Calculated properties

[GGA-PBEsol] MgLaSn (space group I4/mmm, no. 139) (remark: without LO-TO splitting): highest optical phonon frequency at Γ = 221 cm-1
[HSE06 hybrid DFT] V₂MoAu, (100) film, ca. 9 Å thick, in the ordered crystal's own setting (remark: doubtful: the cells may be in different spin or electronic states, so their differences needn't come from the stated change): electron work function = 3.91 eV
[PBEsol+SOC] α′-Ag₃In (space group Pm3̄m, no. 221), As substitutional on In, substitution level 1/8: electronic density of states near the Fermi level (within about 0.4 eV) = 0.330 states/eV per atom
[r²SCAN+D4] ordered ZnS₀.₅Se₀.₅ (space group Pmc2₁, no. 26), neutral Zn vacancy (site 1 of 4), 32 atoms per supercell (remark: doubtful: the moment doesn't fit the electron count, so bands are partly filled on this k-mesh): computed largest spacing between adjacent energy levels near the Fermi level = 1.930 eV, computed highest occupied to lowest unoccupied eigenvalue gap = 0.000 eV